When Mn$_2$CrNbO$_6$ (space group #146) is calculated with r²SCAN, the max. atomic moment is 4.07 μB, the net magnetization is 0.00 T and the E(lowest non-FM order) − E(FM) is -64 meV per magnetic atom.
We ran r2SCAN+U on LiNiVO$_4$ (space group #74) and found that its max. atomic moment is 1.68 μB, its net magnetization is 0.00 T and its E(lowest non-FM order) − E(FM) is -3 meV per magnetic atom.
When NpRh$_3$ (space group #221) is calculated with PBE, the max. atomic moment is 2.40 μB, the net magnetization is 0.26 T, the absolute DOS spin polarization at E$_F$ is 63 % and the E(lowest non-FM order) − E(FM) is 10 meV per magnetic atom.
When Sm$_6$MoTe$_2$ (space group #189) is calculated with r²SCAN (remark: 4f moments left out), the max. atomic moment is 0.22 μB, the net magnetization is 0.08 T, the absolute DOS spin polarization at E$_F$ is 41 % and the E(lowest non-FM order) − E(FM) is -8 meV per magnetic atom.
When K$_2$CoF$_4$ (space group #139) is calculated with r2SCAN+U, the max. atomic moment is 2.56 μB, the net magnetization is 0.28 T and the E(lowest non-FM order) − E(FM) is 0.0 meV per magnetic atom.
We ran r²SCAN on PrNi$_5$ (space group #191) (remark: 4f moments left out) and found that its max. atomic moment is 0.50 μB, its net magnetization is 0.26 T, its absolute DOS spin polarization at E$_F$ is 52 % and its E(lowest non-FM order) − E(FM) is 27 meV per magnetic atom.
When Na$_3$Gd$_3$Hg$_2$O$_8$ (space group #12) is calculated with r²SCAN, the max. atomic moment is 6.85 μB, the net magnetization is 0.00 T and the E(lowest non-FM order) − E(FM) is -4 meV per magnetic atom.
We ran HSE06 on VBr3 (space group P-1) and found that its max. atomic moment is 1.84 μB and its net magnetization is 0.18 T.